{"formula": "FeCo2Ni2", "sg": "I4mm", "case": "(110) surface, 3.5 Å film", "xc": "PBEsol", "WF [eV]": 4.83}
{"formula": "Fe8N", "sg": "I4/mmm", "case": "(101) surface, 16.5 Å film", "xc": "HISS", "remark": "doubtful: this k-mesh is coarse for a metal", "WF [eV]": 4.49}
{"formula": "(110) CaCu2Ga4Y surface", "sg": "Amm2", "case": "3.6 Å film", "xc": "r²SCAN", "WF [eV]": 3.08}
{"formula": "(10-11) Cu2Ni2Ru surface", "sg": "R-3m", "case": "4.4 Å film", "xc": "PBEsol", "WF [eV]": 4.77}
{"formula": "(010) C2MnSc2 surface", "sg": "C2/m", "case": "9.3 Å film", "xc": "PBEsol", "WF [eV]": 3.78}
{"formula": "Zr2AgIn", "sg": "P4/mmm", "case": "(110) surface, 8.8 Å film", "xc": "HSE06", "WF [eV]": 3.86}
{"formula": "Co6Cu", "sg": "C2/m", "case": "(001) surface, 22.0 Å film", "xc": "HSE06", "WF [eV]": 4.15}
{"formula": "Ru3Rh3Co", "sg": "R3m", "case": "(11-20) surface, 5.3 Å film", "xc": "SOGGA", "WF [eV]": 4.66}